With r2SCAN+rVV10, we obtain for NaMnBi (space group P4/nmm, #129) a me* (∥ ab) of 1.1 m0 and an electron effective mass along [001] of 1.1 m0. With DFT-r2SCAN, we obtain for YGe2TaO8 (space group I-4m2, #119) a me* (∥ ab) of 1.8 m0 and an electron effective mass along [001] of 3.4 m0. Calculations on Ca2ZnBiSb (space group Cmc21) with r2SCAN+rVV10 yield a me*[100] of 0.14 m0, an electron effective mass along [001] of 0.81 m0 and an effective mass of electrons along the crystallographic b axis of 1.1 m0. With r2SCAN+U, we obtain for ZnCrF6 (space group R-3) a me* (∥ ab) of 15 m0 and an electron effective mass along [001] of 15 m0. Calculations on C4H10N12O2 (space group Cc, #9) with r2SCAN+rVV10 yield a me*[100] of 3.9 m0. Calculations on Cs3RbV2Br9 (space group C2/m, #12) with r2SCAN+U+rVV10 yield an effective mass mn* for electrons 15° away from [101] of 22 m0. Calculations on neighborite (sodium magnesium fluoride) with DFT-r2SCAN yield an electron effective mass along [001] of 0.55 m0, a me*[100] of 0.55 m0 and an effective mass of electrons along the crystallographic b axis of 0.56 m0. With DFT-r2SCAN, we obtain for CuRhF6 (space group R-3, #148) a me* (∥ ab) of 3.5 m0 and an electron effective mass along [001] of 1.4 m0.